First-principles data

At the LDA on r2SCAN+rVV10 geometries level, a shorted capacitor of wurtzite Al0.67Sc0.33N (0001) between Ti-ended TiN(111) electrodes (8 cation planes thick, ordered alloy with zigzag chains of the rarer cation, rock-salt TiN strained to fit the film, abrupt single-domain model, polarized from bottom to top, with one added N atom in the bottom electrode, one per 55 Å², neutral cell) (remark: not checked against measurements; the electrode is strained by up to 5.6%; an electrode reconstructed; the added atom left the layer that it was put in) shows a formation energy of the added N (relative to N2 at 0 K, uncorrected) of 4.84 eV.

According to PBEsol with a finer k-mesh on r2SCAN+rVV10 geometries, a wurtzite Al0.67Sc0.33N(0001) thin-film capacitor with its top and bottom Pt(111) electrodes shorted together (8 cation planes thick, ordered alloy with zigzag chains of the rarer cation, fcc Pt strained to fit the film, abrupt single-domain model, polarized from bottom to top, with one added N atom in the layer of cation plane 6 from the bottom, one per 55 Å², neutral cell) (remark: not checked against measurements) has a formation energy of the added N (relative to N2 at 0 K, uncorrected) of 2.77 eV.